Q: What does SevenNet-0 (machine-learned potential) give for ordered RuCuZn₁.₅Cd₀.₅ (Fmmm, orthorhombic) (biaxial ε∥ = -1%, (001) plane) (remark: doubtful: it relaxed to a cell whose proportions differ from the given one's by over 8%)?
A: The lowest optical phonon at the zone centre (negative if imaginary) is 29.76 cm⁻¹.

Task: estimate the DFT-HSE06 result for CaCl₆Cs₂Ge (Fm3̄m, cubic).
Answer: lowest optical phonon at the zone centre (negative if imaginary) 13.46 cm⁻¹

Q: What does HISS give for Mo₂PtTi₃ (P4/mmm, tetragonal) (4 GPa)?
A: The lowest optical phonon at the zone centre (negative if imaginary) is 47.33 cm⁻¹.

Task: estimate the DFT-PBEsol result for KYO2 (P63/mmc).
Answer: lowest optical phonon at the zone centre (negative if imaginary) 53.00 cm⁻¹, mean lattice thermal conductivity at 300 K 8.668 W/(m K), lattice thermal conductivity across the c axis at 300 K 10.74 W/(m K), lattice thermal conductivity along the c axis at 300 K 4.520 W/(m K) and mean lattice thermal conductivity at 300 K with a single isotope of each element 8.734 W/(m K)

Q: What does MACE-MPA-0 (machine-learned potential) give for CoIrLaV₂ (Cmcm, orthorhombic) (in the LaTi₂CoIr lattice)?
A: The lowest optical phonon at the zone centre (negative if imaginary) is 62.81 cm⁻¹.

Task: estimate the PET-OMAD-S (machine-learned potential) result for SnSiGe2 (Pm) (+2% uniaxial strain along [010]).
Answer: lowest optical phonon at the zone centre (negative if imaginary) 36.65 cm⁻¹

Q: What does DFT-HSE06 give for Ge₂O₈SiZr (Immm, orthorhombic) (5 GPa)?
A: The lowest optical phonon at the zone centre (negative if imaginary) is -166.7 cm⁻¹.

Q: What does r2SCAN+rVV10 give for HfS₂SnTe₂ (P3m1, trigonal)?
A: The lowest optical phonon at the zone centre (negative if imaginary) is 10.12 cm⁻¹.

Q: What does DFT-PBEsol give for Ni₆Sc₄TiV (C2/m, monoclinic)?
A: The lowest optical phonon at the zone centre (negative if imaginary) is 31.46 cm⁻¹.

Task: estimate the DFT-r2SCAN result for AgCu₂SbTe₄ (I4̄2m, tetragonal) (2 GPa).
Answer: lowest optical phonon at the zone centre (negative if imaginary) 33.78 cm⁻¹

Q: What does DFT-r2SCAN give for CoGaPtTi (I4̄m2, tetragonal) (2 GPa)?
A: The lowest optical phonon at the zone centre (negative if imaginary) is 134.1 cm⁻¹.

Task: estimate the MACE-MPA-0 (machine-learned potential) result for ordered Hg₀.₅Zn₀.₅Se₀.₅S₀.₅ (Cc, monoclinic) (uniaxial [010] strain of -1.2%).
Answer: lowest optical phonon at the zone centre (negative if imaginary) 34.68 cm⁻¹

Q: What does DFT-HSE06 give for BaNi₂ScSi₂ (P4mm, tetragonal)?
A: The lowest optical phonon at the zone centre (negative if imaginary) is 92.62 cm⁻¹.

Q: What does DFT-r2SCAN give for O₄ScV (P2/c, monoclinic) (3 GPa)?
A: The lowest optical phonon at the zone centre (negative if imaginary) is 104.9 cm⁻¹, the mean electronic relative permittivity is 6.070 and the long-wavelength refractive index (mean over directions) is 2.464.

Task: estimate the r2SCAN+D3(BJ) result for C6H4ClNO2 (P1).
Answer: lowest optical phonon at the zone centre (negative if imaginary) 69.45 cm⁻¹

Q: What does DFT-r2SCAN give for HfNbF6 (Fm-3m) (remark: doubtful: a missing or small moment may come from starting with too little spin, or none)?
A: The lowest optical phonon at the zone centre (negative if imaginary) is 66.38 cm⁻¹.

Q: What does r2SCAN+D3(BJ) give for Ga₃Ge₃S₂Sb₃Se (P31m, trigonal) (uniaxial [112̄0] strain of +2%)?
A: The lowest optical phonon at the zone centre (negative if imaginary) is 55.70 cm⁻¹.

Task: estimate the DFT-PBEsol result for Au₂HgScSi₂ (P6̄m2, hexagonal) ((0001) biaxial strain, ε∥ = +4.5%, ε⊥ = 0).
Answer: lowest optical phonon at the zone centre (negative if imaginary) 37.05 cm⁻¹

Task: estimate the PET-OMat-S (machine-learned potential) result for WC-type NbN (P-6m2) (-2% uniaxial strain along [11-20]).
Answer: lowest optical phonon at the zone centre (negative if imaginary) 520.5 cm⁻¹

Q: What does PET-OMat-S (machine-learned potential) give for Rh3AsP (I212121) (+0.8% biaxial strain in the (100) plane)?
A: The lowest optical phonon at the zone centre (negative if imaginary) is -53.06 cm⁻¹.

Task: estimate the DFT-PBEsol result for famatinite In₀.₂₅Ga₀.₇₅As.
Answer: lowest optical phonon at the zone centre (negative if imaginary) 63.62 cm⁻¹

Task: estimate the HISS result for CoCuPt₂ (Pmmm, orthorhombic).
Answer: lowest optical phonon at the zone centre (negative if imaginary) 82.50 cm⁻¹

Q: What does PET-OMat-S (machine-learned potential) give for Cd5Sn3Se8 (R-3m)?
A: The lowest optical phonon at the zone centre (negative if imaginary) is -25.51 cm⁻¹.

Q: What does DFT-HSE06 give for Nb₂V (Cmmm, orthorhombic)?
A: The lowest optical phonon at the zone centre (negative if imaginary) is 106.5 cm⁻¹.